| crystal | symmetry | functional | heat of formation [eV atom⁻¹] |
|---|---|---|---|
| tetragonal SnCu$_{2}$MgTe$_{4}$ | I$\bar{4}$2m | r2SCAN | -0.4 |